{"compound": "Ti2AgPdGa2", "space_group": "P-6m2", "method": "PET-OMAD-S (machine-learned potential)", "G_VRH [GPa]": 49.58, "VRH Young's modulus [GPa]": 132.0, "elastic constant C11 [GPa]": 234.3, "elastic constant C12 [GPa]": 110.2, "elastic constant C13 [GPa]": 80.52, "elastic constant C33 [GPa]": 180.7}
{"compound": "Ta2MnRu", "space_group": "Fm-3m", "method": "HSE06", "E_f [eV/atom]": -0.05}
{"compound": "Cu2 Fe1 Pd1", "space_group": "P4mm, no. 99", "method": "r2SCAN+rVV10", "average volume per atom [A^3/atom]": 12.5}
{"compound": "Ag2 Mg1 S4 Si1", "space_group": "P-42m, no. 111", "method": "MVS", "hole effective mass (harmonic mean over directions) [m_e]": 1.154}
{"compound": "C2 Nb2 Si1 W1", "space_group": "P63/mmc, no. 194", "method": "r2SCAN", "theoretical band gap E_g [eV]": 0.00}
{"compound": "Al1 Cu1 Ni1 Zr1", "space_group": "F-43m, no. 216", "method": "EAM (force field)", "lowest zone-centre optic mode frequency (negative when imaginary) [cm^-1]": 161.5}
{"compound": "La5TiAl2C2", "space_group": "I4/mmm", "method": "HSE06", "shear sound speed (polycrystalline) [km/s]": 2.961, "θ_D from elastic constants [K]": 330.9}
{"compound": "Ba1 F6 Si1", "space_group": "R-3m, no. 166", "method": "LAK", "theoretical minimum direct band gap [eV]": 8.549}